First-principles data

When Nb2O5 (phase not stated) is measured, the band gap is 3.4 eV (n-type). With HSE06+D3(BJ), we obtain for B-Nb2O5 (C2/c) (+1.6% uniaxial strain along [010], other dimensions held) a computed band gap of 4.02 eV.
In experiments on unstrained ZnGeAs2 (chalcopyrite, I-42d), the band gap is 1.15 eV (300 K). Calculations on chalcopyrite ZnGeAs2 (I-42d) (-1.5% biaxial strain in the (110) plane, other dimensions held) with HSE06@PBE yield a computed band gap of 1.11 eV.
With PBEsol, we obtain for Sc3NiSi3 (C2/m) a computed band gap of 0.00 eV.
With PBE0, we obtain for AgCrS2 (R3m) a computed band gap of 2.37 eV.
With HSE06, we obtain for SiSn (P63mc) (+0.5% biaxial strain in the (0001) plane) a computed band gap of 0.61 eV.
Calculations on a two-dimensional structure of In6TeS5 with HSE06@PBE yield a computed band gap of 2.70 eV.
With PBEsol+D3(BJ), we obtain for GaSbPAs (R3m) (remark: doubtful: the gap is so narrow that the bands may be crossed or inverted) a computed band gap of 0.10 eV.
Calculations on NaLiSb2Se4 (Pmm2) (+1% uniaxial strain along [001]) with HSE06 yield a computed band gap of 0.48 eV.
Calculations on NiTe (R3m) with optB86b-vdW yield a computed band gap of 0.00 eV.
Calculations on TaNb3C2N2 (I4/mmm) (-1% biaxial strain in the (001) plane) with SCAN yield a computed band gap of 0.00 eV.
Calculations on BaMoS4 (I41/a) with HSE06@PBE yield a computed band gap of 2.04 eV.
Calculations on K2TaVO6 (P4/mmm) (on the lattice of K2TaNbO6) with PBE (remark: doubtful: the gap is so narrow that the bands may be crossed or inverted) yield a computed band gap of 0.07 eV.
Calculations on Pb6SiO8 (P63mc) (on the lattice of Sn6SiO8) with HSE06@PBE yield a computed band gap of 2.87 eV.
With LDA, we obtain for In2Hf2O7 (C2/m) a computed band gap of 2.43 eV.
Calculations on a two-dimensional structure of HfSnS4 with PW91 yield a computed band gap of 0.34 eV.
Calculations on Li2AuP (P63/mmc) (+2.4% biaxial strain in the (0001) plane) with LDA yield a computed band gap of 0.00 eV.